DFT results

Mo3 Tc1 V4 (01-15) surface [#166] by r2SCAN → surface energy σ 3.21 J m-2
As1 Hf1 Rh1 (10-10) surface [#186] by r2SCAN → surface energy σ 1.89 J m-2
Ni2B [Cmce], (221) surface, no spin by r2SCAN → surface energy σ 2.33 J m-2
Ag1 Ba15 O40 Re1 W7 (2 0 1) surface [#8] by r2SCAN → surface energy σ 0.55 J m-2
I3 O1 Pa1 (0 0 1) surface [#12] by r2SCAN+rVV10 → surface energy σ 0.10 J m-2
Ba3 O26 Si4 Ta6 (0001) surface [#189] by r2SCAN → surface energy σ 0.93 J m-2
Pd5 Ti2 (2 2 1) surface [#15] by r2SCAN → surface energy σ 1.85 J m-2
Hf1 Nb2 Os2 Ta2 W12 (1 0 0) surface [#12] by r2SCAN → surface energy σ 3.15 J m-2
Au1 Co1 O2 (0001) surface [#194], NM calculation by r2SCAN+rVV10 (remark: may be polar) → surface energy σ 1.61 J m-2
N8 Na3 Zr6 (0001) surface [#164] by r2SCAN → surface energy σ 0.42 J m-2
B2 Na6 O7 (0 0 1) surface [#2] by r2SCAN (remark: perhaps lowered by a distortion) → surface energy σ 0.54 J m-2
β1-Cu3Al (1 1 1) surface [#225] by r2SCAN → surface energy σ 1.84 J m-2